Relaxed structures from a DFT study of As on Ga's site at the Ga core of the 90° Shockley partial in GaP (F-43m)

They can include metastable forms and reference structures, such as a clean host or a free molecule. Learned potentials proposed many of the starting structures, and made any amorphous part.

The defect in the dipole's cell (AsGa287P288, charge -2), relaxed in r2SCAN:
576
Lattice="18.8726 -18.9398 0.0166 21.1277 18.9398 -0.0294 0 0 15.4207" pbc="T T T"
Ga 21.84 -15.374 0.016
P 21.746 -13.011 0.009
Ga 17.296 -12.22 0.01
P 10.55 -9.865 0.017
P 17.271 -9.854 0.008
P 23.921 -9.837 0.004
Ga 19.502 -9.068 0.008
P 19.54 -6.707 0.009
P 26.161 -6.716 0.007
Ga 8.25 -5.888 0.015
Ga 21.769 -5.912 0.008
Ga 28.376 -5.947 0.023
P 21.884 -3.554 0.011
P 28.431 -3.597 0.028
P 8.159 -3.535 0.024
Ga 3.655 -2.755 0.018
Ga 17.485 -2.755 0
Ga 24.114 -2.749 0
P 24.413 -0.4 0.003
Ga 1.063 0.399 0.005
P 27.057 2.713 0.003
P 34.073 2.71 -0.003
P 7.314 2.77 0.013
P 20.329 2.756 -0.001
P 13.8 2.866 -0.001
Ga 15.995 3.595 0
Ga 22.576 3.553 0.001
P 29.418 5.838 0.02
P 16.069 5.939 0.004
P 22.679 5.918 0.001
Ga 18.275 6.716 -0.003
Ga 24.921 6.701 0.006
Ga 31.66 6.672 -0.01
P 11.663 9.046 -0.016
P 18.293 9.07 -0.004
P 24.949 9.068 -0.001
Ga 13.874 9.811 0.017
Ga 20.503 9.866 -0.009
Ga 27.186 9.856 0.006
P 13.851 12.154 0.048
P 20.463 12.226 -0.017
P 27.154 12.225 -0.004
Ga 16.047 12.947 -0.015
Ga 22.676 13.021 -0.015
P 22.567 15.381 -0.026
Ga 18.124 16.149 -0.023
P 3.312 -0.397 0.06
P 9.657 -0.444 0.133
Ga 7.515 0.391 0.146
Ga 29.374 3.426 0.056
Ga 30.648 -2.899 0.181
Ga 13.321 0.569 0.245
P 31.217 -0.607 0.674
Ga 11.157 0.583 1.459
P 33.291 -0.599 1.61
P 11.779 -3.445 1.813
P 16.321 -16.169 1.928
Ga 18.535 -15.368 1.938
P 18.424 -13.009 1.936
P 25.033 -12.975 1.92
Ga 13.9 -12.255 1.934
Ga 20.641 -12.22 1.937
P 13.901 -9.864 1.929
P 20.61 -9.86 1.934
P 27.218 -9.868 1.912
Ga 16.146 -9.068 1.937
Ga 22.825 -9.064 1.934
Ga 29.438 -9.138 1.926
Ga 9.434 -9.03 1.949
P 29.43 -6.808 1.934
P 16.188 -6.695 1.939
P 22.855 -6.708 1.935
P 9.445 -6.633 1.939
Ga 18.436 -5.914 1.938
Ga 25.075 -5.928 1.93
Ga 11.709 -5.823 1.885
P 18.559 -3.55 1.941
P 25.161 -3.571 1.93
Ga 33.741 -2.913 1.907
Ga 20.809 -2.751 1.935
Ga 27.378 -2.805 1.941
Ga 14.124 -2.699 1.911
P 21.089 -0.395 1.934
P 27.629 -0.444 1.881
Ga 23.336 0.41 1.911
Ga 37.788 0.412 1.895
P 4.052 2.768 1.932
P 10.564 2.844 1.858
P 17.04 2.752 1.926
P 23.677 2.762 1.932
Ga 32.819 3.424 1.914
Ga 25.964 3.529 1.932
Ga 6.221 3.62 1.911
Ga 19.255 3.551 1.931
Ga 12.725 3.68 1.905
P 32.782 5.834 1.912
P 19.359 5.914 1.926
P 26.043 5.904 1.936
P 12.766 6.004 1.926
Ga 8.367 6.731 1.866
Ga 14.984 6.717 1.931
Ga 21.579 6.713 1.928
P 14.987 9.056 1.939
P 21.611 9.077 1.922
P 28.331 9.061 1.933
Ga 17.19 9.844 1.926
Ga 23.836 9.873 1.924
P 17.152 12.194 1.92
P 23.806 12.238 1.918
Ga 19.347 13.001 1.914
Ga 26.033 13.046 1.924
P 19.242 15.358 1.9
Ga 21.43 16.169 1.902
P 21.135 18.533 1.907
Ga 31.629 -6.057 2.019
P 4.817 -3.53 1.955
Ga 7.051 -2.676 1.982
P 14.63 -0.383 1.968
Ga 4.378 0.408 2.017
Ga 16.827 0.388 1.95
P 30.471 2.636 2.036
Ga 28.305 6.663 1.951
P 31.585 -3.725 2.132
P 6.624 -0.335 2.154
Ga 29.812 0.336 2.307
P 11.393 -0.355 3.631
P 36.613 -0.411 3.745
Ga 34.305 0.379 3.66
Ga 26.116 -9.108 3.845
P 12.813 -6.642 3.842
P 34.842 -3.619 3.849
Ga 10.767 -2.639 3.782
Ga 26.592 0.372 3.786
P 34.046 2.732 3.816
P 13.756 2.771 3.819
P 7.277 2.896 3.847
Ga 36.291 3.549 3.817
Ga 9.47 3.678 3.779
P 9.462 6.011 3.799
Ga 31.67 6.671 3.848
Ga 11.671 6.752 3.849
P 20.457 12.213 3.843
P 27.219 12.296 3.844
Ga 16.05 12.965 3.849
Ga 22.667 13.01 3.843
P 22.548 15.368 3.835
Ga 18.124 16.172 3.812
P 19.638 -16.172 3.87
Ga 21.84 -15.37 3.877
P 15.062 -13.023 3.858
P 21.739 -13.014 3.868
Ga 17.295 -12.228 3.862
Ga 23.943 -12.221 3.863
P 10.554 -9.868 3.87
P 17.273 -9.862 3.861
P 23.905 -9.871 3.861
Ga 19.504 -9.074 3.862
Ga 12.789 -9.033 3.857
P 26.115 -6.771 3.857
P 19.544 -6.711 3.862
Ga 28.337 -6.083 3.861
Ga 15.079 -5.878 3.869
Ga 21.772 -5.914 3.862
Ga 8.337 -5.762 3.871
P 28.319 -3.767 3.855
P 21.888 -3.555 3.861
P 15.182 -3.509 3.878
P 8.361 -3.345 3.875
Ga 3.625 -2.766 3.869
Ga 24.117 -2.763 3.856
Ga 17.472 -2.744 3.873
P 3.261 -0.411 3.9
P 17.822 -0.395 3.916
P 24.372 -0.405 3.851
Ga 1.052 0.405 3.864
Ga 13.589 0.393 3.912
Ga 20.062 0.403 3.888
P 27.062 2.714 3.883
P 20.344 2.762 3.859
Ga 15.964 3.542 3.852
Ga 22.584 3.563 3.857
P 16.052 5.9 3.854
P 22.692 5.931 3.856
P 29.419 5.852 3.905
Ga 18.262 6.692 3.855
Ga 24.933 6.722 3.856
P 18.287 9.049 3.85
P 11.665 9.083 3.856
P 24.973 9.097 3.851
Ga 13.888 9.801 3.874
Ga 20.496 9.853 3.851
Ga 27.216 9.905 3.851
P 13.873 12.132 3.902
Ga 29.395 3.454 3.96
Ga 30.443 -2.928 4.059
Ga 7.72 0.583 4.08
P 29.867 -0.621 4.589
Ga 9.937 0.583 5.144
P 27.818 -0.599 5.547
P 33.454 -0.464 5.629
Ga 37.715 0.399 5.705
P 10.518 2.829 5.676
Ga 12.723 3.584 5.746
Ga 8.364 6.752 5.738
P 19.233 15.371 5.747
P 16.293 -16.176 5.783
Ga 18.516 -15.379 5.795
P 18.414 -13.016 5.796
P 25.036 -12.975 5.802
Ga 13.94 -12.218 5.79
Ga 20.634 -12.227 5.798
P 20.603 -9.866 5.795
P 13.923 -9.843 5.783
P 27.217 -9.848 5.778
Ga 16.165 -9.06 5.79
Ga 22.82 -9.073 5.79
Ga 29.435 -9.109 5.802
Ga 9.437 -9.029 5.797
P 29.429 -6.776 5.811
P 16.207 -6.695 5.787
P 22.846 -6.718 5.793
P 9.448 -6.631 5.797
Ga 25.066 -5.955 5.79
Ga 31.641 -6.05 5.838
Ga 18.452 -5.913 5.792
Ga 11.709 -5.821 5.787
P 18.584 -3.553 5.79
P 25.136 -3.602 5.793
P 4.803 -3.55 5.786
P 11.77 -3.433 5.786
Ga 27.351 -2.907 5.774
Ga 20.832 -2.752 5.795
Ga 33.734 -2.829 5.759
Ga 7.021 -2.689 5.783
Ga 14.096 -2.684 5.828
P 21.147 -0.398 5.804
Ga 4.294 0.403 5.828
Ga 16.727 0.401 5.848
Ga 23.38 0.414 5.798
P 4.059 2.772 5.789
P 17.038 2.758 5.786
P 23.677 2.77 5.791
Ga 19.26 3.549 5.786
Ga 25.946 3.548 5.786
Ga 32.914 3.532 5.787
Ga 6.236 3.618 5.793
P 12.75 5.938 5.762
P 19.361 5.914 5.784
P 26.04 5.92 5.788
P 32.838 5.906 5.772
Ga 14.967 6.686 5.781
Ga 21.583 6.71 5.784
Ga 28.293 6.703 5.805
P 14.986 9.028 5.791
P 21.612 9.074 5.779
P 28.326 9.087 5.785
Ga 17.187 9.83 5.776
Ga 23.838 9.866 5.779
P 17.157 12.181 5.767
P 23.803 12.23 5.77
Ga 19.345 13.008 5.765
Ga 26.03 13.03 5.767
Ga 21.424 16.178 5.758
P 21.105 18.541 5.75
P 31.611 -3.715 5.897
P 6.482 -0.372 5.862
P 14.458 -0.337 5.938
P 30.681 2.695 5.889
Ga 31.306 0.388 6.13
P 9.761 -0.393 7.309
Ga 10.404 -2.672 7.611
Ga 34.517 0.348 7.555
Ga 9.492 3.653 7.606
P 19.638 -16.173 7.726
Ga 21.843 -15.376 7.73
P 15.065 -13.015 7.723
P 21.747 -13.012 7.726
Ga 17.296 -12.221 7.726
Ga 23.945 -12.19 7.722
P 10.557 -9.856 7.727
P 17.274 -9.854 7.724
P 23.921 -9.839 7.72
Ga 19.506 -9.066 7.724
Ga 26.136 -9.061 7.71
Ga 12.798 -9.048 7.715
P 12.84 -6.668 7.699
P 19.547 -6.703 7.725
P 26.16 -6.711 7.722
Ga 28.38 -5.952 7.739
Ga 8.263 -5.877 7.726
Ga 15.101 -5.899 7.718
Ga 21.779 -5.909 7.725
P 28.439 -3.591 7.736
P 34.838 -3.644 7.677
P 8.175 -3.516 7.723
P 15.233 -3.54 7.716
P 21.905 -3.545 7.727
Ga 17.506 -2.755 7.724
Ga 24.143 -2.752 7.728
Ga 3.657 -2.749 7.724
P 17.854 -0.407 7.735
P 24.542 -0.404 7.66
P 36.735 -0.422 7.661
Ga 1.056 0.401 7.733
Ga 20.086 0.401 7.729
Ga 26.851 0.385 7.653
P 27.108 2.738 7.685
P 34.07 2.703 7.698
P 7.338 2.782 7.695
P 20.342 2.76 7.718
P 13.835 2.906 7.691
Ga 16.023 3.621 7.707
Ga 22.585 3.558 7.722
Ga 36.289 3.556 7.697
P 22.686 5.922 7.716
P 29.426 5.875 7.723
P 9.457 5.988 7.656
P 16.082 5.959 7.713
Ga 11.671 6.726 7.686
Ga 18.285 6.731 7.71
Ga 24.928 6.702 7.721
Ga 31.674 6.687 7.704
P 11.664 9.062 7.704
P 18.299 9.081 7.71
P 24.955 9.072 7.711
Ga 13.885 9.794 7.716
Ga 20.507 9.875 7.704
Ga 27.191 9.865 7.717
P 13.867 12.125 7.736
P 20.465 12.234 7.697
P 27.164 12.236 7.702
Ga 16.05 12.95 7.688
Ga 22.679 13.027 7.696
P 22.569 15.387 7.686
Ga 18.123 16.152 7.678
P 3.313 -0.393 7.794
Ga 7.591 0.4 7.762
Ga 29.416 3.484 7.766
Ga 30.67 -2.909 7.88
Ga 13.431 0.605 7.871
P 31.261 -0.61 8.293
Ga 11.19 0.603 8.81
P 33.306 -0.604 9.322
P 11.766 -3.409 9.504
P 10.571 2.826 9.484
P 16.313 -16.174 9.645
P 25.045 -12.989 9.636
P 13.904 -9.861 9.65
P 20.615 -9.859 9.649
P 27.215 -9.856 9.634
Ga 29.431 -9.121 9.648
P 9.449 -6.63 9.648
Ga 11.705 -5.802 9.592
Ga 33.741 -2.92 9.614
Ga 14.118 -2.685 9.611
P 21.17 -0.394 9.649
P 27.713 -0.432 9.649
Ga 23.456 0.396 9.63
Ga 37.752 0.404 9.611
P 4.077 2.764 9.642
P 17.043 2.761 9.637
P 23.705 2.756 9.638
Ga 32.812 3.419 9.625
Ga 6.25 3.6 9.606
Ga 19.259 3.556 9.645
Ga 12.725 3.68 9.591
P 32.788 5.834 9.622
P 19.361 5.919 9.639
P 26.056 5.892 9.64
P 12.765 6.005 9.627
Ga 8.368 6.746 9.588
Ga 14.983 6.721 9.639
Ga 21.582 6.717 9.642
P 21.613 9.082 9.635
P 28.333 9.066 9.644
Ga 17.186 9.852 9.637
Ga 23.84 9.876 9.636
P 17.146 12.203 9.631
P 23.811 12.244 9.628
Ga 19.342 13.008 9.624
Ga 26.041 13.049 9.633
P 19.233 15.365 9.61
Ga 21.424 16.172 9.612
P 21.114 18.534 9.62
Ga 18.529 -15.371 9.654
P 18.423 -13.011 9.651
Ga 13.901 -12.254 9.652
Ga 20.641 -12.22 9.651
Ga 16.15 -9.066 9.653
Ga 22.831 -9.059 9.65
Ga 9.438 -9.029 9.661
P 29.423 -6.789 9.663
P 16.195 -6.692 9.659
P 22.868 -6.702 9.651
Ga 31.643 -6.104 9.696
Ga 18.445 -5.91 9.655
Ga 25.087 -5.914 9.652
P 25.194 -3.556 9.655
P 4.826 -3.523 9.658
P 18.578 -3.546 9.663
Ga 27.421 -2.787 9.678
Ga 7.062 -2.687 9.691
Ga 20.834 -2.745 9.657
P 14.609 -0.368 9.669
Ga 4.468 0.409 9.709
Ga 16.815 0.398 9.665
P 30.474 2.668 9.716
Ga 25.99 3.509 9.655
Ga 28.312 6.67 9.668
P 14.986 9.059 9.653
P 31.617 -3.803 9.784
P 6.778 -0.324 9.831
Ga 29.904 0.35 9.935
P 11.233 -0.278 11.01
Ga 34.247 0.339 11.414
Ga 9.502 3.638 11.431
Ga 10.732 -2.59 11.465
P 36.599 -0.412 11.474
P 34.019 2.708 11.533
P 13.738 2.769 11.51
Ga 36.263 3.531 11.533
P 9.475 5.98 11.502
P 22.553 15.374 11.542
Ga 18.115 16.179 11.527
P 19.65 -16.172 11.578
Ga 21.855 -15.372 11.585
P 15.055 -13.035 11.572
P 21.748 -13.014 11.578
Ga 17.288 -12.233 11.575
Ga 23.953 -12.217 11.572
P 10.556 -9.869 11.582
P 17.273 -9.865 11.575
P 23.92 -9.862 11.574
Ga 19.505 -9.073 11.575
Ga 26.13 -9.08 11.567
Ga 12.783 -9.016 11.569
P 19.552 -6.71 11.576
P 26.143 -6.736 11.579
P 12.803 -6.615 11.555
Ga 28.354 -5.978 11.589
Ga 15.072 -5.862 11.579
Ga 21.781 -5.907 11.577
Ga 8.335 -5.778 11.583
P 28.384 -3.648 11.614
P 34.832 -3.611 11.571
P 15.164 -3.491 11.588
P 21.914 -3.549 11.578
P 8.352 -3.364 11.583
Ga 3.636 -2.764 11.578
Ga 17.461 -2.737 11.58
Ga 24.151 -2.748 11.593
P 3.313 -0.403 11.586
P 17.805 -0.388 11.626
P 24.473 -0.401 11.582
Ga 1.077 0.405 11.558
Ga 13.451 0.397 11.552
Ga 20.068 0.4 11.584
P 27.08 2.713 11.603
P 20.346 2.759 11.567
P 7.31 2.882 11.566
Ga 15.95 3.545 11.555
Ga 22.594 3.552 11.567
P 29.426 5.849 11.614
P 16.043 5.904 11.566
P 22.695 5.922 11.562
Ga 11.674 6.747 11.555
Ga 18.256 6.695 11.564
Ga 24.939 6.711 11.564
Ga 31.672 6.667 11.561
P 11.664 9.08 11.567
P 18.282 9.053 11.561
P 24.974 9.089 11.558
Ga 13.886 9.807 11.59
Ga 20.493 9.857 11.561
Ga 27.216 9.898 11.566
P 13.865 12.136 11.618
P 20.454 12.218 11.552
P 27.216 12.29 11.556
Ga 16.039 12.976 11.562
Ga 22.667 13.014 11.552
Ga 30.566 -2.875 11.684
P 31.002 -0.631 11.666
Ga 26.756 0.34 11.681
Ga 29.394 3.445 11.667
Ga 7.788 0.6 11.842
As 10.108 0.452 12.973
Ga 37.724 0.392 13.409
P 10.502 2.784 13.36
Ga 8.381 6.727 13.448
P 21.121 18.541 13.447
P 16.29 -16.181 13.491
Ga 18.514 -15.382 13.5
P 18.415 -13.018 13.503
P 25.045 -12.979 13.51
Ga 13.924 -12.229 13.497
Ga 20.635 -12.225 13.504
P 20.609 -9.863 13.503
P 27.227 -9.865 13.488
P 13.914 -9.847 13.488
Ga 16.156 -9.061 13.497
Ga 22.825 -9.061 13.497
Ga 29.436 -9.099 13.509
Ga 9.437 -9.032 13.508
P 29.432 -6.763 13.519
P 16.199 -6.693 13.492
P 22.862 -6.706 13.504
P 9.444 -6.633 13.509
Ga 18.446 -5.913 13.498
Ga 25.081 -5.915 13.505
Ga 11.687 -5.77 13.492
P 4.804 -3.552 13.498
P 18.574 -3.554 13.493
P 25.192 -3.568 13.519
P 11.716 -3.361 13.502
Ga 20.825 -2.754 13.496
Ga 33.738 -2.801 13.494
Ga 7.03 -2.715 13.501
Ga 14.05 -2.662 13.531
Ga 27.393 -2.708 13.526
P 21.136 -0.402 13.499
P 27.93 -0.45 13.536
P 33.487 -0.449 13.459
Ga 4.333 0.402 13.531
Ga 16.633 0.403 13.534
Ga 23.376 0.403 13.49
P 4.074 2.769 13.498
P 17.011 2.753 13.49
P 23.68 2.762 13.499
Ga 12.731 3.548 13.459
Ga 19.244 3.541 13.489
Ga 25.954 3.546 13.506
Ga 32.876 3.489 13.501
Ga 6.251 3.614 13.516
P 12.737 5.909 13.471
P 19.353 5.907 13.49
P 26.04 5.918 13.5
P 32.824 5.878 13.487
Ga 14.954 6.679 13.497
Ga 21.579 6.703 13.489
Ga 28.297 6.688 13.519
P 14.973 9.028 13.512
P 21.609 9.069 13.485
P 28.327 9.077 13.499
Ga 17.179 9.828 13.488
Ga 23.836 9.861 13.485
P 17.148 12.18 13.479
P 23.802 12.227 13.477
Ga 19.338 13.008 13.477
Ga 26.029 13.026 13.48
P 19.229 15.37 13.459
Ga 21.423 16.177 13.467
Ga 31.638 -6.018 13.559
P 31.61 -3.689 13.613
P 6.545 -0.382 13.584
P 14.316 -0.308 13.629
P 30.637 2.647 13.598
Ga 31.167 0.304 13.764
Ga 26.685 0.347 15.3
Ga 34.572 0.373 15.306
P 19.637 -16.175 15.428
P 15.065 -13.012 15.428
Ga 23.942 -12.185 15.424
Ga 26.139 -9.066 15.413
Ga 12.789 -9.044 15.415
P 12.827 -6.659 15.393
Ga 15.089 -5.893 15.42
P 34.838 -3.651 15.4
P 15.211 -3.532 15.41
Ga 10.369 -2.651 15.416
P 17.806 -0.405 15.408
P 36.772 -0.423 15.391
Ga 20.045 0.4 15.407
Ga 9.488 3.572 15.353
Ga 36.29 3.562 15.403
P 9.465 5.929 15.364
Ga 11.668 6.706 15.398
